Calculated properties

- B2 LiPd: GGA-PBEsol volumetric mass density 7.42 g/cm³, decomposition energy ΔEd (compound minus competing phases) 42 meV per atom, DOS(EF) 0.38 per eV per atom
- Na2AuSb [Cmcm]: r2SCAN+rVV10 volumetric mass density 6.03 g/cm³, cohesion energy 2.73 eV atom⁻¹
- CsHg3 [P63/mmc]: r2SCAN+rVV10 volumetric mass density 8.79 g/cm³, decomposition energy ΔEd (compound minus competing phases) 23 meV per atom, cohesion energy 0.99 eV atom⁻¹, DOS(EF) 0.51 per eV per atom
- stillwellite-type LaGeBO5 [P3_1]: r2SCAN+rVV10 volumetric mass density 5.19 g/cm³, decomposition energy ΔEd (compound minus competing phases) 5 meV per atom, cohesion energy 6.43 eV atom⁻¹
- Au8(AsO4)7(PO4) [C2]: HSE volumetric mass density 5.77 g/cm³
- hexagonal ordered InTe0.5S0.5 [P-6m2]: r2SCAN+rVV10 volumetric mass density 5.26 g/cm³, decomposition energy ΔEd (compound minus competing phases) 54 meV per atom, cohesion energy 3.24 eV atom⁻¹
- tetragonal Hf3MnRu4 [P4/mmm]: r²SCAN volumetric mass density 12.80 g/cm³, decomposition energy ΔEd (compound minus competing phases) 31 meV per atom, cohesion energy 6.59 eV atom⁻¹, DOS(EF) 0.67 per eV per atom
- tetragonal ordered Mg0.5Hg0.25Cd0.25S [I-42m]: r²SCAN volumetric mass density 4.22 g/cm³, decomposition energy ΔEd (compound minus competing phases) 27 meV per atom, cohesion energy 3.17 eV atom⁻¹
- tetragonal Hg2GeTe4 [I-42m]: r2SCAN+rVV10 volumetric mass density 6.85 g/cm³, decomposition energy ΔEd (compound minus competing phases) 23 meV per atom, cohesion energy 2.31 eV atom⁻¹
- cubic YScFe4 [F-43m]: r²SCAN volumetric mass density 6.33 g/cm³, decomposition energy ΔEd (compound minus competing phases) 46 meV per atom, cohesion energy 4.51 eV atom⁻¹, DOS(EF) 1.06 per eV per atom
- hexagonal HfRe2 [P6_3/mmc]: r²SCAN volumetric mass density 17.88 g/cm³, decomposition energy ΔEd (compound minus competing phases) -129 meV per atom, cohesion energy 7.52 eV atom⁻¹, DOS(EF) 0.67 per eV per atom
- hexagonal Ti15Sb [P-6m2], no spin: r²SCAN volumetric mass density 5.00 g/cm³, cohesion energy 4.62 eV atom⁻¹, DOS(EF) 1.182 per eV per atom
- NdFeO3 [Pnma]: r2SCAN+U volumetric mass density 6.90 g/cm³, decomposition energy ΔEd (compound minus competing phases) -37 meV per atom; vs measured: density 7.01 g/cm³ (orthorhombic)
- Nb4PTe4 [Pbam]: r²SCAN volumetric mass density 6.05 g/cm³, decomposition energy ΔEd (compound minus competing phases) -58 meV per atom, cohesion energy 4.98 eV atom⁻¹, DOS(EF) 0.32 per eV per atom
- orthorhombic CdAlSbTe [Pmn2_1]: r2SCAN+rVV10 volumetric mass density 5.10 g/cm³, cohesion energy 2.96 eV atom⁻¹
- Hf2Zr2C3 [C2/m]: r²SCAN volumetric mass density 9.35 g/cm³, decomposition energy ΔEd (compound minus competing phases) 21 meV per atom, cohesion energy 7.67 eV atom⁻¹, DOS(EF) 0.32 per eV per atom
- Ag2ZnSnSeS3 [Cm]: r2SCAN+rVV10 volumetric mass density 5.12 g/cm³, decomposition energy ΔEd (compound minus competing phases) 39 meV per atom, cohesion energy 3.37 eV atom⁻¹
- monoclinic Cr2P3 [C2/m], no spin: r²SCAN volumetric mass density 5.03 g/cm³, cohesion energy 3.78 eV atom⁻¹, DOS(EF) 0.28 per eV per atom
- orthorhombic K2NiP2 [Cmcm]: r²SCAN volumetric mass density 2.71 g/cm³, decomposition energy ΔEd (compound minus competing phases) -35 meV per atom, cohesion energy 3.21 eV atom⁻¹
- rhombohedral Sn2Te3 [R-3m]: HSE06+D3 volumetric mass density 7.00 g/cm³, decomposition energy ΔEd (compound minus competing phases) 5 meV per atom
- rhombohedral Li3NdSe3 [R-3]: r²SCAN volumetric mass density 4.08 g/cm³, decomposition energy ΔEd (compound minus competing phases) 14 meV per atom
- perovskite KMgF3 [Pm-3m]: r²SCAN volumetric mass density 3.17 g/cm³, decomposition energy ΔEd (compound minus competing phases) -24 meV per atom, cohesion energy 4.62 eV atom⁻¹; vs measured: density 3.2 g/cm³
- monoclinic Rb2Gd2Sb2Se9 [C2/m]: r2SCAN+rVV10 volumetric mass density 5.51 g/cm³, decomposition energy ΔEd (compound minus competing phases) -14 meV per atom, cohesion energy 3.87 eV atom⁻¹
- CaTaO2N [Pmc21]: r²SCAN volumetric mass density 7.23 g/cm³, decomposition energy ΔEd (compound minus competing phases) 1 meV per atom, cohesion energy 6.77 eV atom⁻¹
- monoclinic Pd2Al5 [C2/c]: r²SCAN volumetric mass density 5.20 g/cm³, decomposition energy ΔEd (compound minus competing phases) 43 meV per atom, cohesion energy 4.27 eV atom⁻¹, DOS(EF) 0.21 per eV per atom
- V9O22 [P-1]: r2SCAN+U volumetric mass density 3.53 g/cm³
- cubic ordered Ba0.25Sr0.75O [Pm-3m]: r²SCAN volumetric mass density 5.26 g/cm³, decomposition energy ΔEd (compound minus competing phases) 43 meV per atom, cohesion energy 5.22 eV atom⁻¹
- hexagonal Mg3BN3: r²SCAN volumetric mass density 2.41 g/cm³, decomposition energy ΔEd (compound minus competing phases) 16 meV per atom, cohesion energy 4.71 eV atom⁻¹; vs measured: density 2.39 g/cm³ (hexagonal, Mg3BN3(I), low-pressure phase)
- tetragonal CaCu9Si2 [I4_1/amd]: r²SCAN volumetric mass density 6.97 g/cm³, decomposition energy ΔEd (compound minus competing phases) 23 meV per atom, cohesion energy 4.03 eV atom⁻¹, DOS(EF) 0.40 per eV per atom
- tetragonal Nb32AsN24 [P4/mmm], no spin: r²SCAN volumetric mass density 8.23 g/cm³, cohesion energy 6.73 eV atom⁻¹, DOS(EF) 0.368 per eV per atom
- monoclinic Zr9O2N4 [C2/m]: GGA-PBEsol volumetric mass density 7.10 g/cm³, decomposition energy ΔEd (compound minus competing phases) 35 meV per atom, DOS(EF) 0.46 per eV per atom
- MgZn2O3 [Cmc21]: r2SCAN+rVV10 volumetric mass density 4.80 g/cm³, decomposition energy ΔEd (compound minus competing phases) 41 meV per atom, cohesion energy 4.37 eV atom⁻¹